r2SCAN+rVV10//rev-vdW-DF2 run on *CHOH → *HCO + *H over Rh(211) (remark: not checked against measurements; the slab's lower magnetic state isn't used) finished: reaction energy (each species adsorbed separately) = -0.52 eV
rev-vdW-DF2//r2SCAN+rVV10 run on model native oxide of Cu: Cu2O(100), bridging OH coverage 5.6 per nm², reaction O-H* + Ta(NMe2)5 → O-Ta(NMe2)4* + HNMe2 (Ta(NMe2)5 = pentakis(dimethylamido)tantalum), cell footprint 1.43 nm² (remark: not checked against measurements) finished: reaction energy (from the separated reactants to the adsorbed products) = -1.57 eV, reaction energy (from the separated reactants to the separated products) = -0.81 eV, reaction energy (from the separated reactants to the separated products, with the surface annealed) = -1.34 eV, desorption energy of the gaseous product = 0.76 eV
r2SCAN+rVV10//rev-vdW-DF2 run on I atom transfer from adsorbed SiIOH to the Si-terminated (112) surface of tetragonal MoSi2, leaving SiOH* (remark: not checked against measurements; the surface itself rearranges) finished: reaction energy (each species adsorbed separately) = -0.32 eV
rev-vdW-DF2 on r2SCAN+rVV10 geometries run on a-MgSiO3, reaction Mg-O + HF → Mg-F + H-O of one molecule with one Mg-O bond, single typical site, bond length 2.35 Å, first shell of target Mg: 6 O, of leaving O: 1 Si and 3 Mg, angles to the bond at O: 79°, 113°, 126° (remark: the same calculation in r2SCAN+rVV10 missed its lab check on reaction energies; a learned potential made the glass; other bonds change too; the search is unsure in glasses with a metal; the molecule falls apart with no barrier) finished: reaction energy (from the free gas and the empty glass, negative if favourable) = -0.33 eV
r2SCAN+rVV10 run on clean Mo(110), reaction MoO2Cl2 → MoO2Cl* + Cl* (dissociative adsorption), cell cross-section 1.12 nm² parallel to the surface (remark: not checked against measurements; other bonds change too) finished: reaction energy (from the separated reactants to the product) = -4.93 eV
RPBE//rev-vdW-DF2 run on *SiFCH3 → *SiCH3 + *F over W(110) (remark: not checked against measurements) finished: reaction energy (each species adsorbed separately) = -0.48 eV
optB88-vdW//rev-vdW-DF2 run on the reaction SiH2N(C(CH3)(NCH(CH3)2))(CH(CH3)2)* → SiHN(C(CH3)(NCH(CH3)2))(CH(CH3)2)* + H* on Cu(111) (remark: not checked against measurements) finished: reaction energy (each species adsorbed separately) = 0.28 eV
optB88-vdW//rev-vdW-DF2 run on the reaction CH3CH(CH)NC(CH3)N* → CH3CH(C)NC(CH3)N* + H* on Co(0001) (remark: not checked against measurements) finished: reaction energy (each species adsorbed separately) = -0.24 eV
optB88-vdW//r2SCAN+rVV10 run on amorphous HfO2 surface with an OH density of 6.7 nm⁻², reaction PhPO3H2 → C6H6O3P* + H* (by O-H scission; PhPO3H2 = phenylphosphonic acid), cell footprint 1.19 nm² (remark: not checked against measurements; one patch of a glass that a learned potential made) finished: reaction energy (from the separated reactants to the adsorbed products) = -2.47 eV
RPBE//rev-vdW-DF2 run on surface step AlH2(N(CH3)2)* → AlH(N(CH3)2)* + H* on the Al/Rh-terminated RhAl(110) surface (remark: this method puts whole depositions too far uphill) finished: reaction energy (each species adsorbed separately) = -0.12 eV
RPBE//rev-vdW-DF2 run on the reaction cyclo[C(CHC)CHCCHCHCH]* + O* → cyclo[C(CHC)CCCHCHCH]* + OH* on Ru(0001) (remark: not checked against measurements) finished: reaction energy (each species adsorbed separately) = 0.46 eV
r2SCAN+rVV10//rev-vdW-DF2 run on *COH → *CO + *H on the Al/Sc-terminated Al3Sc(111) facet (remark: not checked against measurements) finished: reaction energy (each species adsorbed separately) = -0.95 eV
RPBE//rev-vdW-DF2 run on dissociation of adsorbed cyclo[CH(SiCl3)CHCHCHCH] into adsorbed Cp and adsorbed SiCl3 on Ru/Si-terminated CsCl-type RuSi(110) (remark: not checked against measurements) finished: reaction energy (each species adsorbed separately) = -0.32 eV
optB88-vdW//r2SCAN+rVV10 run on amorphous Al2O3 with 7.2 OH per nm², reaction [C6H4N3]* + Mo(CO)6 → [C6H4N3]Mo(CO)5* + CO at a full inhibitor layer of benzotriazole (bound by benzotriazole + OH* → C6H4N3* + H2O; 3.6 per nm²), less one molecule per cell,, 1.11 nm² cell (remark: not checked against measurements; one patch of a glass that a learned potential made; the slab has a lower form) finished: reaction energy (from the separated reactants to the adsorbed products) = -0.40 eV, reaction energy (from the separated reactants to the separated products) = -0.16 eV
PBE0-D3(BJ) on r2SCAN+rVV10 geometries run on amorphous organosilicate dielectric (SiCOH) with a CH2 bridge fraction of 0.25 (model composition Si32C16O48H32), reaction Si-C + HCl → Si-Cl + H-C of one molecule with one Si-C bond, averaged over 3 representative bonds (remark: the same calculation in r2SCAN+rVV10 missed its lab check on reaction energies; the glass is a bond-switching model) finished: reaction energy (from the free gas and the empty glass, negative if favourable) = 0.25 eV
rev-vdW-DF2 run on the reaction MoCl5* + SiI3* → MoCl4* + SiClI3* on Si-terminated Mo3Si(110) (remark: this method puts whole depositions too far uphill) finished: reaction energy (each species adsorbed separately) = -0.20 eV
optB88-vdW//rev-vdW-DF2 run on the reaction CH3C(CH)O* → CH2C(CH)O* + H* on Si-terminated NiSi2(111) (remark: not checked against measurements) finished: reaction energy (each species adsorbed separately) = 0.64 eV
RPBE//rev-vdW-DF2 run on dissociation of Zn(C2H5)(hfac)* into Zn(C2H5)* and hfac* on Ir(111), hfac: hexafluoroacetylacetonate (remark: this method puts whole depositions too far uphill) finished: reaction energy (each species adsorbed separately) = 0.02 eV
RPBE//rev-vdW-DF2 run on *CH3CH(CH3)OH → *CH3C(CH3)OH + *H over Ni(111) (remark: not checked against measurements) finished: reaction energy (each species adsorbed separately) = 0.59 eV
PBE0-D3(BJ) on r2SCAN+rVV10 geometries run on silicon-rich hydrogenated amorphous silicon nitride (SiN:H) with 13% H (modelled as Si52N56H16), reaction Si-H + HF → Si-F + H2 of one molecule with one Si-H bond, mean over 3 typical bonds (remark: the same calculation in r2SCAN+rVV10 missed its lab check on reaction energies; the glass is a bond-switching model) finished: reaction energy (from the free gas and the empty glass, with the by-product removed to the gas, negative if favourable) = -1.21 eV
RPBE//rev-vdW-DF2 run on the reaction SiF3CH3* → CH3* + SiF3* on Si-terminated C49-TiSi2(021) (axes a < c < b) (remark: not checked against measurements) finished: reaction energy (each species adsorbed separately) = -0.10 eV
r2SCAN+rVV10 run on clean NiAl(110) surface, reaction H2 → H* + H*, cell footprint 0.92 nm² (remark: not checked against measurements) finished: reaction energy (from the separated reactants to the adsorbed products, with the surface annealed) = -0.85 eV
optB88-vdW//r2SCAN+rVV10 run on methylated amorphous SiO2 (a model of SiOCH), with 2.8 Si-CH3 and 1.4 OH per nm², reaction O-H* + butanal → O-(butanal·H)*, 1.45 nm² cell (remark: not checked against measurements; one patch of a glass that a learned potential made; the slab may have a lower form) finished: reaction energy (from the separated reactants to the adsorbed products) = -0.87 eV
optB88-vdW//r2SCAN+rVV10 run on bare TiN(100), reaction Mo(NtBu)2(NMe2)2 → Mo(NtBu)2(NMe2)* + NMe2* (Mo(NtBu)2(NMe2)2 = bis(tert-butylimido)bis(dimethylamido)molybdenum) at a full inhibitor layer of acetylacetone (enol) (bound by Hacac → C5H7O2* + ½ H2; 3.4 per nm²), less one molecule per cell,, 1.78 nm² cell (remark: not checked against measurements; a product has no bond to the surface, and might desorb) finished: reaction energy (from the separated reactants to the adsorbed products) = -0.23 eV